According to RPBE, the (01-11) face of TiCu$_2$P$_2$ (titanium copper phosphide) (space group P-3m1) has an adsorption energy of atomic hydrogen at the GGA-RPBE level of 0.61 eV.

At the r2SCAN+U level, 2H-strontium cobaltite shows a calculated VBM–CBM gap of 1.31 eV.

At the PET-MAD corrected by r2SCAN+U, by classical dynamics level, NaTaMoO$_6$ (sodium tantalum molybdenum oxide) (space group Ima2) (element: Na, temperature: 600, vacancies: 2) (remark: an upper limit) shows a base-10 logarithm of the sodium tracer diffusivity D* (or its upper bound) at 600 K and 2% vacancies on the Na sublattice, by MD using a DFT-corrected machine-learning potential of -7.65 cm²/s and a log Na-ion conductivity (or upper bound) at 600 K with 2% Na vacancies of -3.07 log₁₀ of S/cm.

At the NEVPT2 level, Sr$_4$ScAl$_3$O$_{10}$ (strontium scandium aluminum oxide) (space group Pnc2) shows an energy of the ⁴T2 crystal-field band of trivalent chromium of 1.90 eV and an E(⁴T_1(F)) of Cr³⁺ of 2.90 eV.

According to r2SCAN, intermetallic Pr$_2$MgNi$_2$ (100) (space group P4/mbm) (no spin) has a work function φ of 3.24 eV.

According to HSE (33% exact exchange) with charged-cell correction, GaAs, doped with 10^20.7 cm⁻³ Zn, grown at 1000 °C with anion share 0.69 and 10^−1 bar of hydrogen, annealed at 550 °C has a thermal ionisation energy of the acceptor of 0.0236 eV.

According to r2SCAN+rVV10, the (0001) face of CaYCuI$_6$ (calcium yttrium copper iodide) (space group P312) has an ionization potential of 5.45 eV.

At the PBEsol level, HfO2: monoclinic HfO2 with 1 C and 1 F added, and 3 O removed, in charge state −1, structure 676e54 shows an energy change from the start of -0.97 eV.